DFT results

Within r²SCAN, ZnS in P63mc (wurtzite structure, in tension along [2-1-10], other stresses relaxed) is found to have a strain energy at 15% tensile strain of 100.5 meV atom⁻¹, a strain energy at 17.5% tensile strain of 129.0 meV atom⁻¹, a strain energy at 20% tensile strain of 158.6 meV atom⁻¹, a strain energy at 22.5% tensile strain of 188.5 meV atom⁻¹, a strain energy at 25% tensile strain of 218.4 meV atom⁻¹ and a strain energy at 27.5% tensile strain of 247.7 meV atom⁻¹. Co in #225 (in shear on (111) along [-1-12], other stresses relaxed) was studied in GGA-PBEsol, where its elastic strain energy per atom at a shear strain of 1.4% equals 0.6 meV atom⁻¹, its elastic strain energy per atom at a shear strain of 3.5% equals 3.8 meV atom⁻¹, its elastic strain energy per atom at a shear strain of 7% equals 15.3 meV atom⁻¹, its elastic strain energy per atom at a shear strain of 10.5% equals 34.5 meV atom⁻¹ and its elastic strain energy per atom at a shear strain of 14% equals 62.0 meV atom⁻¹. Within r²SCAN, AlCo in #221 (in shear on (123) along [-1-11], other stresses relaxed) is found to have an elastic strain energy per atom at a shear strain of 1.4% of 0.8 meV atom⁻¹, an elastic strain energy per atom at a shear strain of 3.5% of 4.9 meV atom⁻¹, an elastic strain energy per atom at a shear strain of 7% of 18.3 meV atom⁻¹, an elastic strain energy per atom at a shear strain of 10.5% of 38.3 meV atom⁻¹, an elastic strain energy per atom at a shear strain of 14% of 63.6 meV atom⁻¹ and an elastic strain energy per atom at a shear strain of 17.5% of 92.8 meV atom⁻¹. CaO in #225 (in tension along [110], other stresses relaxed) was studied in r²SCAN (remark: past the first instability in r2SCAN), where its strain energy at 32.5% tensile strain equals 483.7 meV atom⁻¹, its strain energy at 35% tensile strain equals 533.9 meV atom⁻¹ and its strain energy at 37.5% tensile strain equals 583.3 meV atom⁻¹.